{"formula": "BaGa2Si2", "sg": "Cmcm", "case": "(100) surface, 4.3 Å film", "xc": "HSE06", "remark": "doubtful: it includes the strain energy of another functional's geometry", "surface energy [J/m2]": 0.78}
{"formula": "TiIrCoGe", "sg": "I-4m2", "case": "(100) surface, 7.7 Å film", "xc": "mBEEF", "remark": "doubtful: it includes the strain energy of another functional's geometry", "surface energy [J/m2]": 2.50}
{"formula": "FePt₂Au", "sg": "No. 123", "case": "(110) surface plane, 3.9-Å-thick slab", "xc": "PET-OMat-S (machine-learned potential)", "surface energy [J/m2]": 1.71}
{"formula": "CsTlCu2Cl4", "sg": "I222", "case": "(100) surface, 18.4 Å film", "xc": "GGA-PBEsol", "surface energy [J/m2]": 0.11}
{"formula": "YZrZn₂", "sg": "No. 123", "case": "(110) surface plane, 4.8-Å-thick slab", "xc": "HISS", "remark": "doubtful: it includes the strain energy of another functional's geometry", "surface energy [J/m2]": 1.55}
{"formula": "Heusler ScPd2Al", "sg": "Fm-3m", "case": "(110) surface, 11.1 Å film", "xc": "r²SCAN+SOC", "remark": "doubtful: it includes the strain energy of another functional's geometry", "surface energy [J/m2]": 1.38}
{"formula": "Ti₄InC₂P", "sg": "No. 187", "case": "(112̄0) surface plane, 7.8-Å-thick slab", "xc": "GGA-PBEsol", "surface energy [J/m2]": 2.43}
{"formula": "Ti₂Pd₂In", "sg": "No. 127", "case": "(100) surface plane, 14.7-Å-thick slab", "xc": "LDA", "remark": "doubtful: it includes the strain energy of another functional's geometry", "surface energy [J/m2]": 2.18}
{"formula": "β-platinum dioxide", "sg": "No. 58", "case": "(110) surface plane, 12.7-Å-thick slab", "xc": "r²SCAN", "surface energy [J/m2]": 1.48}
{"formula": "CoPtNiSi₃", "sg": "No. 160", "case": "(112̄0) surface plane, 5.6-Å-thick slab", "xc": "HSE06", "remark": "doubtful: it includes the strain energy of another functional's geometry", "surface energy [J/m2]": 1.69}
{"formula": "NbCoP", "sg": "No. 62", "case": "(010) surface plane, 7.1-Å-thick slab", "xc": "r²SCAN+rVV10", "surface energy [J/m2]": 2.97}
{"formula": "Ti2Pd3", "sg": "Cmcm", "case": "(100) surface, 7.0 Å film", "xc": "vdW-DF2", "remark": "doubtful: it includes the strain energy of another functional's geometry", "surface energy [J/m2]": 1.06}
{"formula": "Y₄BiTe₃", "sg": "No. 139", "case": "(100) surface plane, 12.2-Å-thick slab", "xc": "MACE-MPA-0 (machine-learned potential)", "surface energy [J/m2]": 0.29}
{"formula": "FeCo₅Pd", "sg": "No. 160", "case": "(112̄0) surface plane, 3.8-Å-thick slab", "xc": "r²SCAN", "remark": "doubtful: it includes the strain energy of another functional's geometry", "surface energy [J/m2]": 2.21}
{"formula": "Pt₄B", "sg": "No. 166", "case": "(0001) surface plane, 15.8-Å-thick slab", "xc": "MACE-MPA-0 (machine-learned potential)", "surface energy [J/m2]": 1.23}
{"formula": "Hf2FeIn", "sg": "P4/mmm", "case": "(110) surface, 10.7 Å film", "xc": "GGA-PBEsol", "surface energy [J/m2]": 1.55}
{"formula": "CaIn₂SnBi₂", "sg": "No. 26", "case": "(010) surface plane, 10.7-Å-thick slab", "xc": "HSE06", "remark": "doubtful: it includes the strain energy of another functional's geometry", "surface energy [J/m2]": 0.46}
{"formula": "Mg₈Rh₂Au", "sg": "No. 12", "case": "(001) surface plane, 12.4-Å-thick slab", "xc": "GGA-PBEsol", "surface energy [J/m2]": 1.20}
{"formula": "In2O3", "sg": "Pbcn", "case": "(010) surface, 8.3 Å film", "xc": "r²SCAN", "surface energy [J/m2]": 1.57}
{"formula": "Ru₂NiCu₅", "sg": "No. 156", "case": "(112̄0) surface plane, 6.4-Å-thick slab", "xc": "PET-OMat-S (machine-learned potential)", "surface energy [J/m2]": 1.96}
{"formula": "Ag₂Cu₃Al", "sg": "No. 10", "case": "(001) surface plane, 13.1-Å-thick slab", "xc": "MACE-MPA-0 (machine-learned potential)", "surface energy [J/m2]": 0.88}
{"formula": "AuSn₄Sb", "sg": "No. 15", "case": "(001) surface plane, 8.8-Å-thick slab", "xc": "WC", "remark": "doubtful: it includes the strain energy of another functional's geometry", "surface energy [J/m2]": 0.49}
{"formula": "MnRh3Ga2", "sg": "P-3m1", "case": "(11-20) surface, 8.5 Å film", "xc": "r²SCAN", "remark": "doubtful: it includes the strain energy of another functional's geometry", "surface energy [J/m2]": 1.84}
{"formula": "Na₂PdH₆", "sg": "No. 225", "case": "(111) surface plane, 12.5-Å-thick slab", "xc": "PET-OMat-S (machine-learned potential)", "surface energy [J/m2]": 0.14}